{"formula": "PdTiZr2Te8", "case": "neutral Ti-on-Zr antisite (Ti_Zr) (site 1 of 2) in a sheet, 36-atom simulation cell, with respect to the elemental phases", "xc": "LDA", "remark": "doubtful: it includes the strain energy of another functional's geometry", "E_f [eV]": 0.79}